With r²SCAN, we obtain for CeOsSi (P4/nmm, no. 129) a vibrational free energy (50 K) of 34 meV/atom, a vibrational free energy (100 K) of 30 meV/atom, a vibrational free energy (200 K) of 11 meV/atom, a vibrational free energy (298 K) of -19 meV/atom, a vibrational free energy (600 K) of -151 meV/atom and a vibrational free energy (1000 K) of -386 meV/atom.
Calculations on hole carriers in Ba4C2CuLiO10 (I-42m, no. 121) with HSE06 with spin–orbit coupling yield a Seebeck coefficient at 900 K (doping 1e+18 per cm³) of 728 μV/K, a Seebeck coefficient at 900 K (doping 1e+19 per cm³) of 530 μV/K, a Seebeck coefficient at 900 K (doping 1e+20 per cm³) of 332 μV/K and a Seebeck coefficient at 900 K (doping 1e+21 per cm³) of 146 μV/K.
With r²SCAN+U, we obtain for YFeW2O8 (P-1) a rms displacement at 298 K (W, a) of 0.062 Å, a rms displacement at 298 K (W, b) of 0.065 Å, a rms displacement at 298 K (W, c) of 0.066 Å, a rms displacement at 298 K (O, a) of 0.085 Å, a rms displacement at 298 K (O, b) of 0.088 Å and a rms displacement at 298 K (O, c) of 0.086 Å.
Calculations on electron carriers in O7STe2 (Pmn2_1, no. 31) with HSE06 with spin–orbit coupling yield a highest power factor over relaxation time (300 K) of 14 ×10¹⁰ W/(m K² s), a highest power factor over relaxation time (600 K) of 30 ×10¹⁰ W/(m K² s) and a highest power factor over relaxation time (900 K) of 37 ×10¹⁰ W/(m K² s).
Calculations on Cu2ZnSnS4 (Pmn21) with r²SCAN with spin–orbit coupling (remark: The undoped crystal's own electrons and holes change the coefficient by 10 μV/K or more up to 10¹⁹ per cm³ at 600 K and up to 10²⁰ at 900 K, and the second set's often at heavier doping and lower temperature too. Those values, of which some even have their sign reversed, hang on the gap, and on giving electrons and holes the same relaxation time. r2SCAN usually makes a gap too narrow. HSE06 gives these bands a gap of 1.22 eV) yield a undoped Seebeck coefficient (300 K) of -473 μV/K, a undoped Seebeck coefficient (600 K) of -252 μV/K and a undoped Seebeck coefficient (900 K) of -172 μV/K.
With r²SCAN, we obtain for the mercury 4f core state in orthorhombic HgO (reference: mercury, in space group 166) a binding energy from the valence band top of 99.07 eV, a binding energy shift of -0.83 eV, an initial state part of the shift of -1.74 eV and a screening part of the shift of 0.91 eV.
Calculations on MgN2Ti (Pnma, no. 62) with r²SCAN yield a mean phonon frequency (Mg) of 341 cm-1, a mean phonon frequency (Ti) of 314 cm-1 and a mean phonon frequency (N) of 527 cm-1.
With r²SCAN, we obtain for BaFMnP (P4/nmm, no. 129) (evaluated at temperature T = 600 K) a frequency below which heat is carried in 100 nm grains (50%) of 68 cm-1 and a frequency below which heat is carried in 100 nm grains (90%) of 172 cm-1.